KZnP in P63/mmc, hexagonal
functional: r²SCAN
splitting of the top two valence bands: 0.00 eV

Li3Ra2TaN4 in C2/c, monoclinic
functional: r²SCAN
splitting of the top two valence bands: 0.01 eV

C8H9NO in P-1, triclinic
functional: r²SCAN+rVV10
splitting of the top two valence bands: 0.01 eV

NaLi2Sc3S6 in C2/m, monoclinic
functional: r²SCAN
splitting of the top two valence bands: 0.00 eV

NaPdF3 in P21/m, monoclinic
functional: r²SCAN
splitting of the top two valence bands: 0.69 eV

C12H18NiO4 in P-1, triclinic
functional: r²SCAN+rVV10
splitting of the top two valence bands: 0.27 eV

BiTaO4 in Pnc2, orthorhombic
functional: r²SCAN
splitting of the top two valence bands: 0.09 eV

Na14Mg2O9 in P-3, trigonal
functional: r²SCAN
splitting of the top two valence bands: 0.00 eV

BiVO4 in Pbcn
functional: r²SCAN
splitting of the top two valence bands: 0.00 eV

Na3NiH5 in Cmcm, orthorhombic
functional: r²SCAN
splitting of the top two valence bands: 0.31 eV

K4Na2BiP in P-6m2, hexagonal
functional: r²SCAN+rVV10
splitting of the top two valence bands: 0.00 eV

FrK4Br5 in Immm, orthorhombic
functional: r²SCAN+rVV10
splitting of the top two valence bands: 0.06 eV

Na2MgThTe4 in P2/m
functional: r²SCAN+rVV10
splitting of the top two valence bands: 0.08 eV

C8H6S2 in P21/c, monoclinic
functional: r²SCAN+rVV10
splitting of the top two valence bands: 0.15 eV

Na2TlGaF6 in R3
functional: r²SCAN
splitting of the top two valence bands: 1.51 eV

Cs3AgSi4 in Pmmn, orthorhombic
functional: r²SCAN
splitting of the top two valence bands: 0.00 eV